{"compound": "YNbN2", "space_group": "P63/mmc", "system": "Ta substituting for Nb, 1 in 8", "method": "DFT-PBEsol", "density of states within about 0.4 eV of the Fermi level [states/eV per atom]": 0.037}